At the r²SCAN level, the bound C–vacancy pair, with the vacancy on the Co site, in CoTi (Pm-3m) (C next to 2 Co and 4 Ti) (remark: run without spin, though r2SCAN and PBEsol would make the crystal ferromagnetic) shows a shortest C-Co interatomic distance of 1.88 Å, a shortest C-Ti interatomic distance of 2.05 Å, a C distance to the closest unrelaxed Co site (occupied sites only) of 1.47 Å and a d(C–nearest vacant Co site) of 3.3 Å.